r²SCAN run on CrSi (space group No. 198) finished: shear modulus = 112 GPa, Young's modulus = 273 GPa [experimental value: Young's modulus = 269.78 GPa]